Calculated properties

compound & case & functional & remark & log10(r$_{net}$ / s⁻¹) per site at 150 °C, competing reactions neglected & log10(r$_{net}$ / s⁻¹) per site at 250 °C, competing reactions neglected & log10(r$_{net}$ / s⁻¹) per site at 350 °C, competing reactions neglected & log10(r$_{net}$ / s⁻¹) per site at 450 °C, competing reactions neglected \\
\hline
model SiOCH: methylated a-SiO$_2$, 2.8 Si-CH$_3$ nm⁻², 1.4 OH nm⁻² & reaction HCOOH → O2CH* + H* (by O-H scission, opening one of the surface's Si-O bonds), 1.45 nm² cell, gas at 10 Pa & transition-state theory on rev-vdW-DF2//r2SCAN+rVV10 & this method missed its lab check on sticking probabilities; one patch of a glass that a learned potential made; the product can fall back, so it assumes a further step that takes 1 s; the slab may have a lower form; with estimated vibrations & -18.0 & -17.3 & -16.9 & -16.5 \\